We ran r²SCAN on yttrium oxide (Y3O4) (R-3m) and found that its bulk modulus K is 150 GPa.
When a (110) slab of platinum germanide (Pt3Ge) (Imma) is calculated with r²SCAN, the E_vac − EF is 5.34 eV.
When CdF2·2H2O (I-4m2) is calculated with the RPA on parting layers (on PBEsol's orbitals, with r²SCAN+D4's spacing and relaxation), the RPA interlayer binding energy is 82.5 meV/Å².
When magnesium chromium nitride (MgCr2N3) (P-3m1) is calculated with r²SCAN, the bulk modulus K is 235 GPa.
We ran the study of doping limits (r²SCAN, against HSE06's band edges) on cesium actinium tantalum oxide (CsAcTa2O7) (P4/mmm) and found that its EF − EV at the p-type doping limit is 1.45 eV.
When the Na-Pd compound NaPd4 (I4/m) is calculated with r²SCAN, the shear modulus of elasticity is 42 GPa and the elastic modulus (E) is 114 GPa.
We ran PBEsol on the Mg-Pt-In compound Mg5Pt6In (P4/mmm) and found that its net magnetic moment μ is 0.00 μB per atom.
When the (0001) surface of Ta9Sn3N4 (P63/mcm) is calculated with PBEsol, the surface energy per unit area is 0.16 J/m².
We ran r²SCAN+rVV10 on indium gallium telluride (In3GaTe4) (P63/mmc) and found that its net magnetic moment μ is 0.00 μB per atom.
When zirconium nitride (Zr4N5) (C2/m) is calculated with r²SCAN, the shear modulus of elasticity is 123 GPa and the elastic modulus (E) is 311 GPa.
We ran r²SCAN on Sc27GeN24 (P4mm) and found that its net magnetic moment μ is 0.00 μB per atom.
We ran r²SCAN+rVV10 on a (11-21) slab of Os-Ir compound OsIr2 (P3112) and found that its surface energy per unit area is 3.21 J/m².